Simulation summary

trigonal HfSc3C2Sb2 (P3m1) by r2SCAN+SOC -> density of states within about 0.4 eV of the Fermi energy 0.431 states/eV per atom
trigonal Sn2CuAu (P-3m1), neutral Au-site vacancy (next to 2 Au and 6 Sn), 36-atom cell by HSE -> density of states within about 0.4 eV of the Fermi energy 0.299 states/eV per atom
monoclinic Ga2AgSc8 (C2/m) by HISS -> density of states within about 0.4 eV of the Fermi energy 0.722 states/eV per atom
tetragonal SnAu3Sb2 (I4/mmm) by HISS -> density of states within about 0.4 eV of the Fermi energy 0.348 states/eV per atom
monoclinic InAu2Sb (Pm) by GGA-PBEsol -> density of states within about 0.4 eV of the Fermi energy 0.404 states/eV per atom
tetragonal RhMgSr2O6 (I4/m) by HSE (remark: not the ground state) -> density of states within about 0.4 eV of the Fermi energy 0.029 states/eV per atom, spin polarization near the Fermi level -99.20 %, largest local spin magnetic moment μ_spin 1.456 μB
rhombohedral Zn4Cu2AuNi (R-3m) by DFT-LDA -> density of states within about 0.4 eV of the Fermi energy 0.293 states/eV per atom
MoP (P3m1), Ta substituting for Mo, 1 in 18 by GGA-PBEsol -> density of states within about 0.4 eV of the Fermi energy 0.412 states/eV per atom
hexagonal Rh6MgSi4 (P-6m2), Ge-for-Si substitution (9-fold site), 1 in 12 by r2SCAN-L -> density of states within about 0.4 eV of the Fermi energy 0.395 states/eV per atom
tetragonal Ti2Zr2GeSi (P4mm), neutral Si-on-Ge antisite, 24-atom cell by MGGAC -> density of states within about 0.4 eV of the Fermi energy 0.743 states/eV per atom
trigonal AlGa2N2As (P3m1) by r2SCAN+SOC -> density of states within about 0.4 eV of the Fermi energy 0.095 states/eV per atom
LiCu2Ag2Zn4 (Immm) by r²SCAN -> density of states within about 0.4 eV of the Fermi energy 0.252 states/eV per atom, mixing enthalpy with respect to I4/mmm LiAg4Zn4 and I4/mmm LiCu4Zn4 28.89 meV atom⁻¹